Compound & Symmetry & System & Theory & Computed largest eigenvalue gap in the neighborhood of the Fermi level [eV] & Computed energy gap between occupied and unoccupied states [eV] \\
\hline
GaAlPAs & Pmm2 & Se substituting for P, 25% Se & rSCAN & 1.156 & 0.000 \\